1. CoIrSi4Ta2Zr2 (C222): BEEF-vdW E_form -0.46 eV atom⁻¹
2. C8FeO8Os (C2/m): rVV10 E_form -0.79 eV atom⁻¹
3. CHf2N3Ti2 (Cmmm): GAM E_form -0.85 eV atom⁻¹
4. Au2Ti3W (P4/mmm): HSE06 (remark: doubtful: it includes the strain energy of another functional's geometry) E_form -0.30 eV atom⁻¹
5. Cd3SeTe3Zn (R3m): PET-OMAD-S (machine-learned potential) E_form -0.42 eV atom⁻¹
6. GeO6Ru2 (P-31m): LDA (remark: doubtful) E_form -1.50 eV atom⁻¹
7. BaLi2Te2 (P-3m1): PET-OMat-S+D3(BJ) (machine-learned potential) E_form -1.33 eV atom⁻¹
8. CaLuS2 (P4/mmm): r2SCAN E_form -2.26 eV atom⁻¹
9. In2Se2Te2Zn (C2): PBEsol E_form -0.43 eV atom⁻¹
10. BeSSe4Zn4 (R3m): PBEsol E_form -0.70 eV atom⁻¹
11. GaSSbSe2 (P3m1): HSE06+D3(BJ) E_form -0.45 eV atom⁻¹
12. Ag4Sc (I4/m): HSE06 (remark: doubtful: it includes the strain energy of another functional's geometry) E_form -0.19 eV atom⁻¹
13. AgF4Rb3 (Immm): LDA E_form -2.38 eV atom⁻¹
14. In2GaAl2As5 (I-4m2): PBEsol E_form -0.30 eV atom⁻¹
15. Ga3P2Sb (P-4m2): r2SCAN+SOC E_form -0.36 eV atom⁻¹
16. Be2Zn (Fd-3m): PBEsol E_form 0.05 eV atom⁻¹